{"compound": "Li3NbO4", "space_group": "I-43m", "method": "HSE", "computed E_gap [eV]": 5.7}